First-principles data

PET-MAD-S 1.6 (machine-learned potential) gives InVC2 (P3m1) (-2% uniaxial strain parallel to [0001]) an energy relative to the unstrained cell of 2.970 meV/atom and a uniaxial stress, positive in tension of -3.320 GPa.